Crystal  Symmetry  System  Theory  Result
BaCa2LaNi  P4/mmm  -  r2SCAN  density of states N(E) averaged over approximately E_F ± 0.4 eV 0.893 states/eV per atom
cubic MgRh2Si  Fm-3m  -  r2SCAN  density of states N(E) averaged over approximately E_F ± 0.4 eV 0.343 states/eV per atom
trigonal TaWSSe3  P3m1  -  HSE06  density of states N(E) averaged over approximately E_F ± 0.4 eV 0.295 states/eV per atom
orthorhombic LaFeAl4  Pmma  -  TM  density of states N(E) averaged over approximately E_F ± 0.4 eV 0.612 states/eV per atom
Pd4CuIn  C2/m  -  r²SCAN+SOC  density of states N(E) averaged over approximately E_F ± 0.4 eV 0.481 states/eV per atom
TaAl2  Pnma  neutral Al vacancy (site 1 of 2), 24-atom cell  r2SCAN  density of states N(E) averaged over approximately E_F ± 0.4 eV 0.342 states/eV per atom
Fe2CoPt7Ni4  P4mm  -  PBEsol  density of states N(E) averaged over approximately E_F ± 0.4 eV 1.250 states/eV per atom; spin polarisation of the electronic states near the Fermi level -33.95 %; largest local magnetic moment (spin contribution) 2.873 Bohr magnetons
NbNiAl2  I-4m2  -  SCAN  density of states N(E) averaged over approximately E_F ± 0.4 eV 0.788 states/eV per atom